Calculated properties

1. wurtzite ZnO(10-10) with a hydroxylated surface: terminal OH 3.0 nm⁻², bridging OH 3.0 nm⁻², H2O 3.0 nm⁻², reaction O-H* + WF6 → O-WF5* + HF (first ligand exchange), cell cross-section 1.34 nm² parallel to the surface: r2SCAN+rVV10 (remark: other bonds change too) length of the new W-O bond in the product 1.78 Å